Computed values

Within DFT (PBEsol), rhombohedral Li6Sr2HgO6 in R-3, No. 148 is found to have a crystallographic density D_x of 5.00 g/cc and a signed distance to the hull of all other phases (positive above) of 79 meV atom⁻¹.

CdHSF in P63mc was studied in G₀W₀@r2SCAN (with r2SCAN's spin-orbit coupling added), where its calculated direct QP gap (G₀W₀+SOC) equals 3.59 eV and its calculated energy of the minimum direct gap above E_g in G₀W₀ with SO coupling equals 0.00 eV.

A (110)-oriented surface of tetragonal BiCuCl4 in P4122, No. 91 (slab: large) was studied in the study of adsorption in HSE06 (starting from r2SCAN's structures), where its E_ads of CO (HSE06) equals -0.60 eV.

Within r2SCAN meta-GGA, the (0001) surface of LiSbTeO6 in P-31c is found to have a surface formation energy of 0.21 J m-2.

Within r2SCAN meta-GGA, Sr2TiSnN4 in I-4 is found to have a crystallographic density D_x of 5.03 g/cc, a signed distance to the hull of all other phases (positive above) of 81 meV atom⁻¹ and an energy of cohesion of 4.80 eV atom⁻¹.

Within r2SCAN+rVV10, orthorhombic BaPb2S3 in Immm, No. 71 is found to have a total magnetic moment per atom of 0.00 μ_B/atom.

Within r2SCAN meta-GGA, orthorhombic ThZr2N4 in Pnma, No. 62 is found to have a volume of 13.5 Å³ per atom.

Within r2SCAN meta-GGA, a (100)-oriented surface of cubic Ca4Sb3 in I-43d, No. 220 is found to have an E_vac − E_F of 3.05 eV.